Task: estimate the PBE result for Al₃GaAs₄ in P4̄3m.
Answer: birefringence (extraordinary less ordinary index) 0.000

Q: What does PBEsol give for Al₆GaBP₈ in F4̄3m?
A: The birefringence (extraordinary less ordinary index) is 0.000.

Task: estimate the PBE result for CsRbAgInCl6 in F-43m.
Answer: birefringence (extraordinary less ordinary index) 0.000

Q: What does LDA give for Li₄Zn₄As₃P in P4̄3m?
A: The birefringence (extraordinary less ordinary index) is 0.000.